Simulation summary

reaction Al(iPr-amd)(CH3)* → Al(iPr-amd)* + CH3* on Al-terminated θ-CuAl2(001), iPr-amd: N,N'-diisopropylacetamidinate; rev-vdW-DF2; Al-C separation at the saddle point for the dissociating bond 2.67 Å; ν_imag of the transition state (magnitude, slab frozen) 67 cm-1; Q_ads^TS (Bader, net) -0.01 e; ZPVE correction to the forward barrier height 0.01 eV
CCCC adsorbed on Ir(111); RPBE//rev-vdW-DF2 (remark: the same calculation in rev-vdW-DF2 missed its lab check); ΔE_form (ref. CH4(g) and H2(g)) 8.60 eV
clean Cu(111), MoO2Cl2 adsorbed on a full inhibitor layer of acetylacetone (enol) (bound by Hacac → C5H7O2* + ½ H2; 2.7 per nm²), less one molecule per cell,, at a gas pressure of 10 Pa, in a 1.48 nm² simulation cell; transition-state theory on rev-vdW-DF2//r2SCAN+rVV10 (remark: not checked against measurements; with estimated vibrations); log10 of the equilibrium fractional coverage by the intact molecule at 400 °C, ignoring reactions -3.7
a-InGaZnO (In:Ga:Zn = 2:2:1), O atom (bonded to 1 In, 2 Ga and 1 Zn; to 1 In and 2 Zn without the defect; 3.46 Å from the defect) at interstitial H (charge -1; as a hydroxyl; nearest metals In at 2.5 Å, Zn at 2.5 Å, In at 2.9 Å, Zn at 3.0 Å and In at 3.2 Å); r2SCAN (remark: such values missed their lab check; a learned potential made the glass; metals trap two of the electrons, and in HSE06 such forms are almost never as stable as charge +1; includes a lasting rearrangement of the glass); ¹⁷O NMR quadrupolar coupling parameter C_Q 3.06 MHz; ηQ 0.84
a free-standing (100) film of 3 cation layers cut from tetragonal (P42/nmc) HfO2, indexed on a 3.6 × 3.6 × 5.2 Å cell, bare; r2SCAN+rVV10 (remark: this method missed its lab check; the film left that phase as it relaxed, and what it became depends on the search); interlayer relaxation between cation layers 1 and 2 relative to the bulk (numbered from the surface, averaged over both faces) -7.7 %
elementary step CNH* + * → CN* + H* on W(110); RPBE//rev-vdW-DF2; activation energy from the adsorbed reactant 0.90 eV
sinoite (Si2N2O), vacant oxygen site (Va(O)), charge -1, spin 1/2, about C1 symmetry, nucleus: N with 3 Si at 1.71 to 1.84 Å, 1.84 Å from the atom with the most spin; HSE06; ¹⁴N isotropic hyperfine coupling constant 29.4 MHz; dipolar hyperfine coupling T of ¹⁴N (A∥ = A_iso + 2T) 1.20 MHz; CQ(¹⁴N) -2.29 MHz; quadrupolar asymmetry parameter ηQ 0.23; N↑ − N↓ in the atom's Voronoi cell 0.040 electrons; spin-up minus spin-down s occupation in the atom's PAW sphere 0.009 electrons
trimethyl(pyrrolidino)silane adsorbed on bare β-Mo2N(001), coverage 0.69 × 10¹⁴ cm⁻², molecular state; r2SCAN+rVV10 (remark: the surface is metastable, as it has a lower form); total Bader charge summed over the adsorbate atoms, net of nuclear charge -0.08 e; adsorbate-induced work-function shift, Δφ -0.99 eV